[HSE06 hybrid DFT] Al1 Ga1 Nb2 O8 (Cm): theoretical direct band gap = 5.369 eV